Crystal; Space group; System; Theory; Remark; Formation energy E_f [eV]
trigonal Y3PtZn2; #164; neutral hydrogen interstitial defect, 36-atom cell, from the pure elements; DFT-HSE06; doubtful: it includes the strain energy of another functional's geometry; -0.16